Computed values

Formula & Symmetry & Theory & Calculated VBM–CBM gap [eV] \\
\hline
monoclinic Sr$_{6}$Te$_{2}$S$_{3}$Se & C2 & HSE & 2.75 \\
Cu2GaAlTe2Se2 & C2 & HSE & 1.54 \\